First-principles data

optB88-vdW//r2SCAN+rVV10 gives tricarbonyl(trimethylenemethane)ruthenium adsorbed on a full inhibitor layer of ethanol (bound by EtOH + OH* → C2H5O* + H2O; 5.9 per nm²) on amorphous HfO2 with 6.7 OH/nm² (1.19 nm² cell) (remark: not checked against measurements; one patch of a glass that a learned potential made) a molecular adsorption energy (negative if bound) of -0.78 eV. optB88-vdW//r2SCAN+rVV10 predicts that SiH2I2 adsorbed on a full inhibitor layer of (dimethylamino)trimethylsilane (bound by SiMe3(NMe2) + H* → SiC3H9* + C2H7N; 2.8 per nm²), less one molecule per cell, on amorphous SiO2 with 4.1 OH/nm² (1.45 nm² cell) (remark: not checked against measurements; one patch of a glass that a learned potential made; the slab has a lower form) has a molecular adsorption energy (negative if bound) of -0.68 eV. rev-vdW-DF2//r2SCAN+rVV10 predicts that H2O adsorbed on a full inhibitor layer of butylphosphonic acid (bound by BuPO3H2 → PC4H10O3* + H*; 2.8 per nm²) on Co native oxide surface model: wurtzite CoO(0001), 5.7 OH/nm², all bridging (1.40 nm² cell) (remark: r2SCAN+rVV10 missed its lab check on layers' densities and losses; includes a rearrangement of the surface; this method nearly closes the oxide's gap) has a molecular adsorption energy (negative if bound) of -0.53 eV. rev-vdW-DF2//r2SCAN+rVV10 gives Co(CO)3(NO) adsorbed on TiN (100), bare (1.16 nm² cell) (remark: not checked against measurements; its electronic state is in doubt; the adsorbed molecule has a nearly broken bond) a molecular adsorption energy (negative if bound) of -1.92 eV. optB88-vdW//r2SCAN+rVV10 predicts that (1-ethyl-1,4-cyclohexadiene)(ethylbenzene)ruthenium adsorbed on a full inhibitor layer of 3-hexyne (bound by hexyne → C6H9* + ½ H2; 2.7 per nm²) on Cu(111) (clean surface) (1.48 nm² cell) (remark: not checked against measurements) has a molecular adsorption energy (negative if bound) of -0.88 eV. rev-vdW-DF2//r2SCAN+rVV10 gives MoCl5 adsorbed on a full inhibitor layer of aniline (bound by aniline → C6H6N* + ½ H2; 2.4 per nm²), less one molecule per cell, on Ta(110) (clean surface) (1.23 nm² cell) (remark: not checked against measurements) a molecular adsorption energy (negative if bound) of -6.62 eV. optB88-vdW//r2SCAN+rVV10 predicts that MoCl5 adsorbed on (2×1) oxygen-covered Mo(110) surface (½ ML in threefold sites) (1.12 nm² cell) (remark: not checked against measurements; includes a rearrangement of the surface; the adsorbed molecule has a nearly broken bond) has a molecular adsorption energy (negative if bound) of -2.77 eV. rev-vdW-DF2//r2SCAN+rVV10 gives (cyclopentadienyl)tris(dimethylamido)hafnium adsorbed on a full inhibitor layer of butanethiol (bound by BuSH → C4H9S* + ½ H2; 6.1 per nm²) on W(110) (clean surface) (1.48 nm² cell) (remark: not checked against measurements) a molecular adsorption energy (negative if bound) of -0.47 eV. rev-vdW-DF2//r2SCAN+rVV10 predicts that bis(ethylcyclopentadienyl)ruthenium adsorbed on a full inhibitor layer of aniline (bound by aniline → C6H6N* + H*; 2.7 per nm²), less one molecule per cell, on bare amorphous Al2O3 (1.11 nm² cell) (remark: not checked against measurements; crowded by its periodic images; one patch of a glass that a learned potential made) has a molecular adsorption energy (negative if bound) of -1.16 eV. r2SCAN+rVV10 predicts that HfCl4 adsorbed on a full inhibitor layer of 3-hexyne (bound by hexyne + H* → C6H11*; 2.7 per nm²), less one molecule per cell, on amorphous WO3 with 4.1 OH/nm² (model of the native oxide on W) (1.46 nm² cell) (remark: not checked against measurements; one patch of a glass that a learned potential made; the adsorbed precursor has a lower state, perhaps behind a barrier) has a molecular adsorption energy (negative if bound) of -1.03 eV. r2SCAN+rVV10 predicts that tricarbonyl(trimethylenemethane)ruthenium adsorbed on a full inhibitor layer of (dimethylamino)trimethylsilane (bound by SiMe3(NMe2) → SiC5H14N* + ½ H2; 1.9 per nm²) on Ir(111) (clean surface) (1.59 nm² cell) (remark: not checked against measurements; it binds more strongly between the inhibitors) has a molecular adsorption energy (negative if bound) of -0.68 eV. r2SCAN+rVV10 predicts that H2 adsorbed on amorphous MoO3 with 4.1 OH per nm² (a model of molybdenum's native oxide), carrying the product of O-H* + Ru(C6H6)(chd) → O-Ru(C6H6)(chd·H)* (1.46 nm² cell) (remark: not checked against measurements; one patch of a glass that a learned potential made; the precursor's own reaction is doubtful) has a molecular adsorption energy (negative if bound) of -0.13 eV.